Simulation summary

HSE06 gives SrPbAlNbO6 [F-43m] (remark: doubtful: the cell and its end members may not have kept one structure) an energy of mixing ΔE_mix (reference states: Sr₂AlNbO₆ and Pb₂AlNbO₆, both in space group Fm3̄m) of -0.470 meV/atom.